We ran DFT-PBEsol on CuSn4 (P3121) and found that its energy of formation is 0.01 eV/atom.